Calculated properties

| Compound | Symmetry | Theory | me* [m_0] |
|---|---|---|---|
| cubic RhScLiP | F-43m, No. 216 | mTASK | 0.43 |
| tetragonal Ca4AsBiO | I4mm, No. 107 | vdW-DF | 0.26 |